First-principles data

According to MACE-MPA-0 (machine-learned potential), ordered NiGe₀.₅Si₀.₅ [P2₁/m, no. 11] has a bulk modulus B of 150 GPa.

According to PET-OMat-S (machine-learned potential), ordered HgS₀.₅Se₀.₅ [P3m1, no. 156] ((0001) plane strained biaxially by +2.4%) has an atomic volume of 29.7 Å^3/atom.

At the DFT-PBE level, AlZn₂V [P4/mmm, no. 123] shows a computed bandgap of 0.00 eV.

According to PBE0@PBE, ordered Ge₀.₇₅Si₀.₂₅O₂ [P2, no. 3] ((001) plane strained biaxially by -0.5%) has a computed bandgap of 5.35 eV.

According to revTPSS, Pd₂CsO₃ [R-3m, no. 166] (remark: doubtful) has a hole effective mass mh* harmonically averaged over directions of 1.032 m_e.

When unstrained GaAs (F-43m) is measured, the Poisson's ratio is 0.24, the longitudinal speed of sound is 5.09 km/s (298 K), the transverse speed of sound is 3.35 km/s (single crystal, 300 K, piezoelectrically active shear mode) and the Debye temperature is 345 K. According to GFN1-xTB (tight binding), GaAs [P63mc] (on the lattice of InAs) has an elastic tensor component C44 of 20.89 GPa, a ν_VRH of 0.153, a longitudinal wave velocity of the polycrystalline aggregate of 3.642 km/s, a transverse elastic wave velocity in the polycrystal of 2.331 km/s and a Debye temperature from elastic constants of 250.8 K.

In the lab, CdS (P63mc) shows a bulk modulus of 59 GPa (hexagonal, polycrystal, 293 K). According to MACE-MPA-0+D3(BJ) (machine-learned potential), wurtzite CdS [P6₃mc, no. 186] has a bulk modulus B of 56 GPa.

According to DFT-PBEsol, La₂MgO₄ [I4/mmm, no. 139] has an electron band mass of 0.55 m_e.